Formula  Case  Theory  Remark  Photon energy at which the O K-edge absorption cross section first reaches 0.25 Mb [eV]  Intensity-weighted mean energy of the O K-edge absorption (528–548 eV) [eV]  O K-edge XAS peak position (1st of 3 peaks) [eV]  hν at the 2nd of 3 O K-edge absorption maxima [eV]  O K-edge absorption peak energy (3rd of 3 peaks) [eV]
amorphous-phase InGaZnO<sub>4</sub>  O atom (neighbours Ga at 1.85 Å (which has 4 O), In at 2.19 Å (6 O), In at 2.23 Å (6 O), In at 2.63 Å (6 O); 3.93 Å from the defect) at an O vacancy (charge +2; the missing O was bonded to 2 Ga and 1 Zn; nearest metals Ga at 2.3 Å, Zn at 2.4 Å, Ga at 2.4 Å, Ga at 3.1 Å and In at 3.5 Å), 1 eV broadening, energy scale calibrated to ZnO's measured peak  LAK with a full core hole on r2SCAN geometries  such values missed their lab check; a learned potential made the glass  531.97  538.30  533.7  538.0  546.1